DFT results

Al8PAs5Sb2 (space group Cm, No. 8), neutral aluminum vacancy defect (site 5 of 8), 32-atom cell
functional: DFT-r2SCAN
remark: doubtful
M_tot per cell: 0.439 μ_B
maximum spin magnetic moment on a single atom: 0.063 μ_B

W5Mo3 (space group Pmm2), neutral Mo vacancy (next to 2 Mo and 6 W), 32-atom cell
functional: DFT-r2SCAN
average displacement of first-nearest-neighbor atoms away from the defect site: -0.025 Å
max. displacement of host atoms: 0.032 Å

TaTlF6 (space group R-3m, No. 166), (11-20) surface plane, 3.9 Å film
functional: SevenNet-0 (machine-learned potential)
specific surface energy: 0.12 J m⁻²

Cs3Te2Se2 (space group P-1, No. 2), (110) surface plane, 13.1 Å film
functional: vdW-DF3-opt1
WF: 3.72 eV

MgHg3Se4 (space group P-43m)
functional: DFT (LDA)
computed E_LUMO − E_HOMO: 0.000 eV

ZnCaSrAs2 (space group Cmc21, No. 36), sulfur dopant on an arsenic site (6-fold site), 1 in 12
functional: DFT-r2SCAN
cell length a: 4.307 Å
lattice constant b: 16.43 Å
lattice parameter c: 7.072 Å
average distance from the impurity site to the 2 nearest atoms: 2.585 Å
ΔV/V (per-atom volumes): -0.285 %

Mo3VSe4Te4 (space group P3m1), neutral Te vacancy (site 3 of 4), 36-atom cell
functional: r²SCAN+rVV10
average displacement of first-nearest-neighbor atoms away from the defect site: -0.008 Å
max. displacement of host atoms: 0.090 Å

In2Ag3La (space group P63/mmc, No. 194)
functional: DFT-r2SCAN
cell length a: 4.816 Å
lattice parameter c: 13.54 Å

Ti4GaN2 (space group Cmcm), O substituting for N, 12.5% O
functional: DFT (LDA)
mean density of states in a window of roughly ±0.4 eV centred on E_F: 0.497 states/eV per atom

MoNbTa2S8 (space group Pmm2, No. 25)
functional: r²SCAN+rVV10
mean density of states in a window of roughly ±0.4 eV centred on E_F: 0.514 states/eV per atom

barium metavanadate (space group P21/c, No. 14)
functional: DFT-r2SCAN
mean atomic volume: 13.3 Å^3/atom

GaIn4Mg4 (space group Cm, No. 8)
functional: MACE-MPA-0 (machine-learned potential)
remark: doubtful: the cell and its end members may not have kept one structure
formation energy referenced to the I4/mmm phases of Mg8Ga and In8Ga: -53.66 meV/atom

zinc blende mercury selenide (space group F-43m, No. 216), phosphorus dopant on a mercury site, 1 in 16
functional: DFT-PBEsol
ΔE_sub: 2.18 eV

In2BaTe4 (space group I422, No. 97)
functional: DFT-HSE06
computed largest energy gap near the Fermi level: 1.618 eV
computed E_LUMO − E_HOMO: 1.618 eV

PdTa (space group P4/nmm, No. 129), gallium dopant on a tantalum site, 1 in 16
functional: DFT-PBEsol
ΔE_sub: -0.25 eV

NiIr2Fe (space group I-4m2, No. 119), (100) surface plane, 7.3 Å film
functional: DFT-r2SCAN
remark: doubtful: it includes the strain energy of another functional's geometry
specific surface energy: 2.60 J m⁻²